{"compound": "Cs3Na3P2", "space_group": "R-3m", "method": "BLYP", "average electron effective mass [m₀]": 0.14}